Calculated properties

compound & space group & case & method & Seebeck coefficient (1e+18 cm⁻³ doping, 600 K) [uV/K] & Seebeck coefficient (1e+19 cm⁻³ doping, 600 K) [uV/K] & Seebeck coefficient (1e+20 cm⁻³ doping, 600 K) [uV/K] & Seebeck coefficient (1e+21 cm⁻³ doping, 600 K) [uV/K] \\
\hline
Y2ZrO5 & Pnma & electrons & HSE06 + SOC & -547 & -350 & -167 & -46 \\